First-principles data

Task: estimate the DFT-PBEsol result for the Zn_Ge defect in Co5Ge3 [P6_3/mcm] (1/12 substitution).
Answer: D(E) averaged from about 0.4 eV below to about 0.4 eV above EF 1.004 states/eV per atom, near-EF spin polarization -52.01 %, total spin magnetic moment of the cell 14.49 Bohr magnetons and max. atomic spin moment ms 1.221 Bohr magnetons